Calculated properties

Zr₂GeSiO₈ in I-4, tantalum dopant on a zirconium site (Ta_Zr) (site 1 of 2), 1/8 substitution / PET-OMat-S+D3(BJ) (machine-learned potential) / energy of substitution: 2.1 eV